Computed values

Compound; Case; Method; Remark; Nearest-neighbor Pt–Si distance (4 Si atoms) [angstrom]; Stretching force constant between platinum and each of its 4 nearest silicon atoms [eV/Å²]
zinc-blende carborundum; Pt_C, charge state +2; PBEsol; from a small supercell, whose images affect the defect strongly; 2.23; 15.5